1. a free-standing (01-12) film of 8 cation layers cut from α (corundum, R-3c) Al2O3, indexed on a 4.8 × 4.8 × 13.0 Å cell, 2×2 cell, bare, doped with 2 Mg for Al and 1 O vacancy per 97 Å² cell, dopants in the second cation layer: r²SCAN+rVV10 (remark: not checked against measurements; includes a move of the O vacancy to the surface) average bond-vector change from doping in cation layer 7, counting from the doped side 0.00 angstrom, average bond-vector change from doping in cation layer 8, counting from the doped side 0.00 angstrom